First-principles data

| crystal | space group | case | method | remark | ²⁷Al isotropic hyperfine coupling constant [MHz] | ²⁷Al dipolar hyperfine coupling b (A<sub>∥</sub> = a<sub>iso</sub> + 2b) [MHz] |
|---|---|---|---|---|---|---|
| wurtzite aluminum nitride | - | substitutional Pd on the Al site, charge -2, spin 1/2, about Cs symmetry, nucleus: Al with 4 N at 1.89 Å, 5.04 Å from the atom with the most spin | DD-PBE0 on HSE06 geometries | the isotropic part lacks core polarization | 10.4 | 1.00 |
| α-aluminum oxide | R-3c | substitutional Re on the Al site, charge +1, spin 3/2, about C3 symmetry, nucleus: Al with 6 O at 1.82 to 2.01 Å, 2.87 Å from the atom with the most spin, mean of 3 alike | r²SCAN on HSE06 geometries | the isotropic part lacks core polarization | 5.62 | 0.76 |